Computed values

monoclinic HfO2 [P21/c, monoclinic], H(i)–C(O), on the O site with 4 Hf neighbours at a mean 2.20 Å, net spin 1 μB at charge -2 and 0 μB at charge -3
functional: HSE
remark: one charge is never the lowest (negative U); the pair isn't bound at some charges; the host also self-traps holes; such values missed their lab check
emission width at 0 K (hole capture at charge -3): 0.49 eV